DFT results

At the r2SCAN level, a Sc-on-Ca substitution (Sc_Ca) (8-fold site) in orthorhombic Ca3C3Cl2 (Cmcm, no. 63) (1 in 12) shows a lattice constant a of 3.791 Å, a lattice constant b of 13.35 Å, a lattice constant c of 11.53 Å, a mean distance from the doped site to its 8 nearest neighbours of 2.531 Å and a change in volume per atom of -1.386 %.
At the OFR2 level, the (100) surface of InP (P42/mnm) (10.8 Å film) shows an ionization potential of 5.21 eV. In the lab, InP (F-43m) shows an ionisation energy of 5.65 eV ((100) face, cleaned and annealed surface, UV photoemission).
According to HISS, the (010) surface plane of monoclinic AgBi2Se3Cl (P21/m, no. 11) (6.1 Å film) has an electron affinity of 3.98 eV.
At the B3PW91 level, tetragonal CuHg2AlSe4 (I-4, no. 82) shows a theoretical band gap of 1.09 eV.